DFT results

Task: estimate the r2SCAN+rVV10 result for LaY2Sb2 (P4/mbm).
Answer: NN Y–Sb separation 3.16 Å and NN La–Sb separation 3.24 Å

Q: What does r2SCAN give for ScAgGe (Pnma)?
A: The L* is 79, the a* value is 1, the b* (CIELAB color) is 4 and the metric chroma C*ab is 5.

Task: estimate the r2SCAN result for Hf6MnGe2 (P-62m).
Answer: NN Hf–Mn separation 2.60 Å and NN Hf–Ge separation 2.82 Å

Task: estimate the r2SCAN result for tetragonal Al8Co4Hf (I4/mmm, tetragonal).
Answer: N(EF) including spin-orbit coupling 0.50 per eV per atom and cohesion energy calculated with SO coupling 4.54 eV per atom